Calculated properties

the reaction Ir(cod)(Cp)* + O* → Ir(cyclo[CCHCHCHCH])(cod)* + OH* on Ir(111) precovered with 7.4 O per nm² (1.61 nm² cell, cod: 1,5-cyclooctadiene) was studied in harmonic transition-state theory on RPBE//rev-vdW-DF2 (remark: a lower path, on which other bonds change too, may exist; may be too fast, as any rise to the separated fragments isn't counted), where its log10(k_f/s⁻¹) at 200 °C, per site at unit coverages equals 5.5, its log10(k_f/s⁻¹) at 300 °C, per site at unit coverages equals 6.8 and its log10(k_f/s⁻¹) at 400 °C, per site at unit coverages equals 7.8.